First-principles data

We ran r²SCAN+rVV10 on monoclinic C₁₃H₈CuN₇S (space group #11) and found that its unsigned quadrupole coupling constant (QCC) of S is 36.1 MHz and its highest pure quadrupole resonance frequency of sulfur is 18.2 MHz.
We ran r²SCAN+U on triclinic CaV₄O₄(PO₄)₄ (space group #2) and found that its average QTAIM atomic volume of Ca is 10.8 Å³, its average QTAIM atomic volume of V is 6.6 Å³, its average QTAIM atomic volume of P is 2.8 Å³ and its average QTAIM atomic volume of O is 14.5 Å³.